Computed values

- zinc-blende GaAs (F-43m), neutral Ga-on-As antisite, 32-atom cell, Ga-rich: DFT-PBE (remark: doubtful: it includes the strain energy of another functional's geometry) formation energy 1.47 eV
- CdZnSn$_{2}$O$_{6}$ (R3), neutral Cd vacancy, relative to the pure elements, supercell of 40 atoms: DFT-PBEsol formation energy 5.71 eV
- Li3InGa (R3m), neutral Li-on-In antisite, 35-atom cell, from the pure elements: vdW-DF-C09 (remark: doubtful: it includes the strain energy of another functional's geometry) formation energy 0.57 eV
- Rh (P63/mmc), neutral Rh vacancy (site 2 of 2), 36-atom cell, from the pure elements: MACE-MPA-0 (machine-learned potential) formation energy 1.79 eV
- Hf2CN (R-3m), neutral N vacancy, 28-atom cell, from the pure elements: DFT-PBE (remark: doubtful: it includes the strain energy of another functional's geometry) formation energy 3.42 eV
- Ta$_{3}$Nb$_{3}$C$_{2}$N$_{4}$ (Cm), neutral Ta vacancy (next to 1 C and 5 N), relative to the pure elements, supercell of 36 atoms: DFT-PBEsol formation energy 2.56 eV
- Mg$_{2}$Cd$_{2}$Se$_{3}$Te (Pmm2), neutral antisite Cd on the Te sublattice, relative to the pure elements, supercell of 32 atoms: revPBE+D3(BJ) (remark: doubtful: it includes the strain energy of another functional's geometry) formation energy 2.93 eV
- AuCrS2 (R-3m), neutral C interstitial, 32-atom cell, from the pure elements: DFT-PBEsol formation energy 3.42 eV
- B1 MgO, neutral F at an interstitial site, 32-atom simulation cell, O-rich chemical potentials: SCAN (remark: doubtful: it includes the strain energy of another functional's geometry) formation energy 1.91 eV
- TlAuP$_{2}$ (R3m), neutral antisite Au on the P sublattice (next to 1 Au and 3 Tl), relative to the pure elements, supercell of 28 atoms: DFT-PBEsol formation energy -0.03 eV
- CdZnS$_{2}$ (P6$_{3}$mc), neutral native S interstitial, relative to the pure elements, supercell of 32 atoms: PBE+D4 (remark: doubtful: it includes the strain energy of another functional's geometry) formation energy 1.11 eV
- demicheleite-(Cl) (BiSCl) (Pnma), neutral S vacancy, 24-atom cell, from the pure elements: MACE-MPA-0+D3(BJ) (machine-learned potential) (remark: doubtful: it relaxed to a cell whose proportions differ from the given one's by over 8%) formation energy 2.00 eV
- Nb$_{2}$CN (Pmmn), neutral native C interstitial, relative to the pure elements, supercell of 32 atoms: PET-OMAD-S (machine-learned potential) formation energy 4.26 eV
- Nb$_{3}$CN$_{2}$ (P-6m2), neutral antisite N on the C sublattice, relative to the pure elements, supercell of 24 atoms: DFT-PBEsol formation energy -2.22 eV
- RhNiAl$_{2}$ (P4/mmm), neutral antisite Ni on the Al sublattice, relative to the pure elements, supercell of 32 atoms: DFT-PBE (remark: doubtful: it includes the strain energy of another functional's geometry) formation energy 1.24 eV
- luzonite-type InGa$_{3}$As$_{4}$, neutral As vacancy, relative to the pure elements, supercell of 32 atoms: r²SCAN+D3(BJ)-ATM (remark: doubtful: it includes the strain energy of another functional's geometry) formation energy 3.35 eV